DFT results

With r2SCAN, we obtain for Nb$_2$Ge in I4/mmm, no. 139 a bulk modulus B of 180 GPa.